Pb2ZrTiO6 [Amm2], (010) facet, d_slab = 16.0 Å by MACE-MPA-0+D3(BJ) (machine-learned potential) → surface energy 1.0 J m⁻²
Al2PAs [R3m], (11-20) surface, 7.9 Å film by r²SCAN (remark: doubtful: it includes the strain energy of another functional's geometry) → surface energy 0.9 J m⁻²
quartz-type GeO2, (0001) facet, d_slab = 11.2 Å by PBE (remark: doubtful: it includes the strain energy of another functional's geometry) → surface energy 1.1 J m⁻²
NiAl2 [Immm], (001) facet, d_slab = 4.0 Å by PBEsol → surface energy 1.7 J m⁻²